DFT results

Task: estimate the r2SCAN result for Sr2MgCl6 in C2/m.
Answer: calculated smallest direct gap 5.061 eV

Task: estimate the LDA result for ZnAlGaSe₂Te₂ in C2, monoclinic.
Answer: calculated smallest direct gap 1.240 eV